orthorhombic Li5AsSe4Br2 (Amm2), (120) face / r2SCAN+rVV10 (remark: perhaps lowered by a distortion) / surface formation energy 0.3 J m-2